polar orthorhombic (Pca21) HfO2 with Ti on 6.25% of the cation sites, polar-phase (111) in-plane lattice, ε∥ = -3%, this phase in its lowest-energy epitaxial orientation, single quasirandom Hf30Ti2O64 supercell / r²SCAN+rVV10 / mean atomic charge of Ti from Bader analysis: 2.36 e / mean atomic charge of Hf from Bader analysis: 2.72 e / mean atomic charge of O from Bader analysis: -1.35 e
polar orthorhombic (Pca21) ZrO2 with Ti on 12.5% of the cation sites, (001) film, εxx = εyy = +2%, single SQS cell (Zr28Ti4O64) / r²SCAN+rVV10 (remark: the polar phase is strongly distorted) / mean atomic charge of Ti from Bader analysis: 2.36 e / mean atomic charge of Zr from Bader analysis: 2.69 e / mean atomic charge of O from Bader analysis: -1.32 e